First-principles data

Crystal	Space group	Theory	Result
MgZrIrAl	F-43m	r2SCAN with spin–orbit coupling	valence-band spin splitting 0.00 meV; k-linear spin-splitting coefficient of the valence band 0.05 eV Å; energy separation of the spin-split conduction bands 0.00 meV; spin-splitting parameter α of the conduction band 0.09 eV Å
PbPtO2	Imma	r2SCAN with spin–orbit coupling	valence-band spin splitting 0.00 meV; k-linear spin-splitting coefficient of the valence band 0.00 eV Å; energy separation of the spin-split conduction bands 0.00 meV; spin-splitting parameter α of the conduction band 0.00 eV Å
rutile TiO2	-	r2SCAN with spin–orbit coupling	valence-band spin splitting 0.00 meV; k-linear spin-splitting coefficient of the valence band 0.00 eV Å; energy separation of the spin-split conduction bands 0.00 meV; spin-splitting parameter α of the conduction band 0.00 eV Å
K4Nb2S11	Pca21	r2SCAN with spin–orbit coupling	valence-band spin splitting 0.00 meV; energy separation of the spin-split conduction bands 5 meV
H2TeO4	P21/c	r2SCAN with spin–orbit coupling	valence-band spin splitting 0.00 meV; k-linear spin-splitting coefficient of the valence band 0.00 eV Å; energy separation of the spin-split conduction bands 0.00 meV; spin-splitting parameter α of the conduction band 0.00 eV Å
Sr4Nb2O9	P63/m	r2SCAN with spin–orbit coupling	valence-band spin splitting 0.00 meV; k-linear spin-splitting coefficient of the valence band 0.00 eV Å; energy separation of the spin-split conduction bands 0.00 meV; spin-splitting parameter α of the conduction band 0.00 eV Å
In5AlCl8	F-43m	r2SCAN with spin–orbit coupling	valence-band spin splitting 10 meV; spin-orbit split-off energy of the conduction band 0.053 eV; energy separation of the spin-split conduction bands 0.00 meV
Ba2ThCd2Sb4	C2/m	r2SCAN with spin–orbit coupling	valence-band spin splitting 0.00 meV; k-linear spin-splitting coefficient of the valence band 0.00 eV Å; energy separation of the spin-split conduction bands 0.00 meV; spin-splitting parameter α of the conduction band 0.00 eV Å
Ag2GaAlO4	P-3m1	r2SCAN with spin–orbit coupling	valence-band spin splitting 0.00 meV; k-linear spin-splitting coefficient of the valence band 0.00 eV Å; energy separation of the spin-split conduction bands 0.00 meV; spin-splitting parameter α of the conduction band 0.00 eV Å
C8H17NO8	P-1	r2SCAN with spin–orbit coupling	valence-band spin splitting 0.00 meV; k-linear spin-splitting coefficient of the valence band 0.00 eV Å; energy separation of the spin-split conduction bands 0.00 meV; spin-splitting parameter α of the conduction band 0.00 eV Å
Ag2(SH)Cl	P4mm	r2SCAN with spin–orbit coupling	valence-band spin splitting 0.00 meV; energy separation of the spin-split conduction bands 0.00 meV
MgCr2O7	P21	r2SCAN with spin–orbit coupling	valence-band spin splitting 0.00 meV; energy separation of the spin-split conduction bands 0.00 meV
C20H17NO	P-1	r2SCAN with spin–orbit coupling	valence-band spin splitting 0.00 meV; k-linear spin-splitting coefficient of the valence band 0.00 eV Å; energy separation of the spin-split conduction bands 0.00 meV; spin-splitting parameter α of the conduction band 0.00 eV Å
Sr2Sb2Se5	Ima2	r2SCAN with spin–orbit coupling	valence-band spin splitting 64 meV; k-linear spin-splitting coefficient of the valence band 2.0 eV Å; energy separation of the spin-split conduction bands 87 meV; spin-splitting parameter α of the conduction band 2.1 eV Å
Bi4O7	P-1	r2SCAN with spin–orbit coupling	valence-band spin splitting 0.00 meV; k-linear spin-splitting coefficient of the valence band 0.00 eV Å; energy separation of the spin-split conduction bands 0.00 meV; spin-splitting parameter α of the conduction band 0.00 eV Å
SiO2	C2221	r2SCAN with spin–orbit coupling	valence-band spin splitting 0.00 meV; energy separation of the spin-split conduction bands 0.00 meV
Tl2AsCl5	I4mm	r2SCAN with spin–orbit coupling	valence-band spin splitting 0.00 meV; energy separation of the spin-split conduction bands 1 meV; spin-splitting parameter α of the conduction band 0.10 eV Å
BrF5	Cmc21	r2SCAN with spin–orbit coupling	valence-band spin splitting 5 meV; energy separation of the spin-split conduction bands 56 meV; spin-splitting parameter α of the conduction band 0.25 eV Å
SrCa2P2	P-3m1	r2SCAN with spin–orbit coupling	valence-band spin splitting 0.00 meV; k-linear spin-splitting coefficient of the valence band 0.00 eV Å; energy separation of the spin-split conduction bands 0.00 meV; spin-splitting parameter α of the conduction band 0.00 eV Å
MoO3	P4/nmm	r2SCAN with spin–orbit coupling	valence-band spin splitting 0.00 meV; k-linear spin-splitting coefficient of the valence band 0.00 eV Å; energy separation of the spin-split conduction bands 0.00 meV; spin-splitting parameter α of the conduction band 0.00 eV Å
ZrTiO4	P21212	r2SCAN with spin–orbit coupling	valence-band spin splitting 0.00 meV; energy separation of the spin-split conduction bands 0.00 meV
C9H15NO2	P1	r2SCAN with spin–orbit coupling	valence-band spin splitting 0.00 meV; energy separation of the spin-split conduction bands 0.00 meV
CdGaAlSe3S	P1	r2SCAN with spin–orbit coupling	valence-band spin splitting 21 meV; k-linear spin-splitting coefficient of the valence band 0.22 eV Å; energy separation of the spin-split conduction bands 0.00 meV; spin-splitting parameter α of the conduction band 0.09 eV Å
CsZnI3	Cmc21	r2SCAN with spin–orbit coupling	valence-band spin splitting 0.00 meV; energy separation of the spin-split conduction bands 0.00 meV; spin-splitting parameter α of the conduction band 0.08 eV Å